{"compound": "ordered Pb₂ZnSe₁.₅Te₁.₅", "space_group": "C2/m, No. 12", "system": "at 6 GPa", "method": "DFT-LDA", "computed E_g [eV]": 0.00}
{"compound": "LiAlS2", "space_group": "R-3m", "method": "DD-r2SCANH+SOC", "computed E_g [eV]": 3.68}